crystal & theory & remark & energy barrier measured from the isolated adsorbed reactants [eV] \\
\hline
conversion of adsorbed CH$_{2}$CC and adsorbed oxygen into adsorbed CHCC and adsorbed OH on Ru(10-15) & r2SCAN+rVV10//rev-vdW-DF2 & the same calculation in rev-vdW-DF2 missed its lab check; a much lower path may exist & 1.99 \\